{"formula": "ternary skutterudite Co₂Ge₃Se₃", "xc": "r²SCAN", "cobalt 3d occupation number per atom": 7.9, "centroid of the occupied Co 3d PDOS (E_VBM = 0) [eV]": -1.88, "germanium 4s occupation number per atom": 1.6, "centroid of the occupied Ge 4s PDOS (E_VBM = 0) [eV]": -8.23, "germanium 4p occupation number per atom": 2.4, "centroid of the occupied Ge 4p PDOS (E_VBM = 0) [eV]": -3.64}